First-principles data

At the DFT-r2SCAN level, LaCuZrN₂ (space group P2₁/m) (no spin) shows an energy of formation of -1.3 eV/atom.
At the r²SCAN+U level, Sc2GaTiO5 (space group P21/m) shows an energy of formation of -3.0 eV/atom.
According to DFT-r2SCAN, V₂SiSe₅ (space group P2₁/m) has an energy of formation of -0.8 eV/atom.
At the DFT-r2SCAN level, Nb₇B₂ (space group I4/mmm) shows an energy of formation of -0.1 eV/atom.
At the DFT-r2SCAN level, Co₃Ni₄Cu (space group P4/mmm) shows an energy of formation of 0.0 eV/atom.
At the DFT-HSE06 level, RbTlI₂Br₂ (space group Pnna) shows an energy of formation of -1.0 eV/atom.
At the DFT-r2SCAN level, Ti3Mn2CuO (space group Fd-3m) shows an energy of formation of -0.9 eV/atom.
According to DFT-r2SCAN, ScIn₂N₃ (space group Pnma) (no spin) has an energy of formation of -0.5 eV/atom.
At the DFT-r2SCAN level, ZrNbMoMn₃ (space group P6₃mc) shows an energy of formation of -0.1 eV/atom.
At the r²SCAN+rVV10 level, Rh₃V₂O₁₀ (space group P4₂/mnm) shows an energy of formation of -1.7 eV/atom.
According to r²SCAN+rVV10, Bi₂CuAlS₅ (space group P2₁/m) has an energy of formation of -0.6 eV/atom.
At the DFT-r2SCAN level, Al₃NbO₆ (space group P1) shows an energy of formation of -3.1 eV/atom.
According to r²SCAN+rVV10, Mg₃O₂S (space group P3) has an energy of formation of -2.5 eV/atom.
According to DFT-r2SCAN, NiAl₂ZrN₄ (space group Pmn2₁) has an energy of formation of -1.1 eV/atom.
At the DFT-r2SCAN level, CoPdGa (space group Pnma) shows an energy of formation of -0.3 eV/atom.
According to HSEsol, Fr₂NaBiBr₆ (space group Fm3̄m) has an energy of formation of -1.5 eV/atom.